When orthorhombic Au1 Ca2 Sr1 [Pnma, no. 62] is calculated with r2SCAN meta-GGA, the density is 4.30 g/cm³, the energy above competing phases is 21 meV/atom and the cohesive energy is 2.82 eV/atom.
When the MgSc$_2$S$_4$(110) (Fd$\bar{3}$m)/AlSb(110) (F$\bar{4}$3m) interface is calculated with r2SCAN+rVV10 with HSE06 band edges, the valence offset (film less substrate) is -2.16 eV and the conduction offset (film less substrate) is -1.11 eV.